{"compound": "a 2-atom Cu cluster on Si(100)-(2×1), with one H on each dimer atom", "system": "lowest form found, unreacted with the surface", "method": "rev-vdW-DF2", "remark": "the same calculation in r2SCAN+rVV10 missed its lab check; an atom lies within the surface; includes the cost of raising sunken adatoms to the surface", "binding energy per atom relative to isolated adatoms (positive = bound) [eV]": 0.41, "single-atom removal energy, referenced to an isolated adatom on the surface [eV]": 0.81}
{"compound": "Cu4 cluster adsorbed on the bare TiN(111) surface with Ti termination", "system": "minimum-energy configuration found, non-reacted with the surface", "method": "GGA-PBEsol", "remark": "the same calculation in r2SCAN+rVV10 missed its lab check; the program warned about an electronic state; the slab's magnetism may be an artefact", "binding energy per atom relative to isolated adatoms (positive = bound) [eV]": 0.23, "single-atom removal energy, referenced to an isolated adatom on the surface [eV]": 0.33}
{"compound": "Mo_5 cluster adsorbed on the α-cristobalite SiO2(101) surface at a coverage of 4.9 single silanols/nm²", "system": "minimum-energy configuration found, non-reacted with the surface", "method": "rev-vdW-DF2", "remark": "the same calculation in r2SCAN+rVV10 missed its lab check; may include a change of the surface itself; rests on an intact structure that is metastable against reacting with the surface", "binding energy per atom relative to isolated adatoms (positive = bound) [eV]": 3.38, "ΔE per atom relative to bulk metal [eV]": 3.04, "cluster binding energy per atom with respect to atoms in vacuum (> 0 if bound) [eV]": 3.72, "dissociation energy into adsorbed 3-atom and 2-atom clusters [eV]": 4.47}